Calculations on gaseous PdCp(NH2) (name: amido(cyclopentadienyl)palladium) with ωB97M-V//ωB97X-D3(BJ) yield a C 2p weight in the excess-electron MO of the rearranged anion of 54 %, a Pd 4d weight in the excess-electron MO of the rearranged anion of 33 %, a N 2p weight in the excess-electron MO of the rearranged anion of 11 % and a spatial extent (rms radius) of the excess-electron orbital in the anion at its rearranged geometry of 2.1 Å.